Calculated properties

With DFT-r2SCAN, we obtain for orthorhombic BeSiN2 (Pna21) a magnetization M of 0.0 μ_B/atom.

Calculations on CrNb5Se8 (Pm) with DFT-r2SCAN (remark: the magnetic order is undecided) yield a magnetization M of 0.1 μ_B/atom.

With r2SCAN+U, we obtain for monoclinic La2MgNiO6 (No. 12) a formation energy per atom of -2.8 eV/atom.

With DFT-r2SCAN, we obtain for the (010) surface plane of orthorhombic hafnium carbodiimide (No. 60) a surface formation energy of 0.6 J/m².

Calculations on the (001) surface plane of orthorhombic CsAgTe (No. 51) with r2SCAN+rVV10 yield a surface formation energy of 0.2 J/m².

Calculations on tetragonal Ta4AsS (No. 99) with DFT-r2SCAN yield a formation energy per atom of -0.6 eV/atom.

Calculations on tetragonal ordered AgIn0.5Ga0.5Se2 (No. 82) with r2SCAN+rVV10 yield a magnetization M of 0.0 μ_B/atom.

Calculations on tetragonal BaSc2Zr2Sb2S (No. 139) with DFT-r2SCAN yield a shear elastic modulus of 35 GPa and a Young's modulus of 91 GPa.

Calculations on monoclinic iron chromium sulfide (No. 12) with DFT-HSE06 yield a theoretical direct band gap of 1.93 eV.

Calculations on orthorhombic ordered Sr0.25Ca0.75O (No. 65) with DFT-HSE06 yield a theoretical direct band gap of 5.09 eV and a theoretical Eg^SOC of 5.04 eV.

Calculations on orthorhombic Mg7Cd2O9 (No. 71) with DFT-r2SCAN yield a bulk modulus B0 of 159 GPa.

Calculations on orthorhombic TbMg2Ni (No. 63) with DFT-r2SCAN yield a V/N of 21 A^3/atom.